Simulation summary

Hf_Zr in K₂Li₂ZrTe₄ in No. 5 (site fraction 1/4) was studied in HSE06, where its energy of substitution equals 0.1 eV. Within rMS-RPBEl, Ga substituting for In in Mg3Pd4In2 in P-3m1 (1 in 8) (remark: doubtful: it includes the strain energy of another functional's geometry) is found to have an energy of substitution of -0.1 eV. Ge_In (site 1 of 2) in Zr₅AgIn₄ in No. 123 (site fraction 1/16) was studied in SevenNet-0 (machine-learned potential), where its energy of substitution equals -0.6 eV. Zn_Si in NiSi (nickel monosilicide) in No. 59 (site fraction 1/16) was studied in SG4, where its energy of substitution equals 0.6 eV. Within HSE06, Hg_Al in KAg₂AlF₆ in No. 148 (site fraction 1/4) is found to have an energy of substitution of 11.0 eV. Ru_Os in OsSbTe in No. 14 (site fraction 1/16) was studied in PBEsol, where its energy of substitution equals -0.7 eV. Ta_Ca (11-fold site) in Ca₂AuGe₂ in No. 12 (site fraction 1/12) was studied in BEEF-vdW (remark: doubtful: it includes the strain energy of another functional's geometry), where its energy of substitution equals 3.2 eV. In_Sn (next to 3 Si and 1 Sn) in Sn₃GeSi₁₂ in No. 8 (site fraction 1/9) was studied in r²SCAN+SOC (remark: doubtful: it includes the strain energy of another functional's geometry), where its energy of substitution equals 0.1 eV. Within PET-OMat-S (machine-learned potential), In substituting for Au in Ba2MgAu6Si in R-3m (1 in 18) is found to have an energy of substitution of 0.6 eV. Within SG4, As_Ge in Pd₆Cu₂Ge in No. 12 (site fraction 1/4) (remark: doubtful: it includes the strain energy of another functional's geometry) is found to have an energy of substitution of 0.6 eV. Within HSE06, In substituting for Si in SrPd2GaSi in P4/nmm (1 in 8) (remark: doubtful: it includes the strain energy of another functional's geometry) is found to have an energy of substitution of -0.1 eV. Within PBEsol, Na substituting for Zr in Hf3Zr3FeBi2 in P31m (1 in 9) is found to have an energy of substitution of 1.6 eV.